With r2SCAN+U, we obtain for orthorhombic CaCuCo2F8 (Cmmm) a theoretical band gap of 1.04 eV.
With r²SCAN, we obtain for hexagonal Sc6GaAs2 (P-62m) a theoretical band gap of 0.00 eV.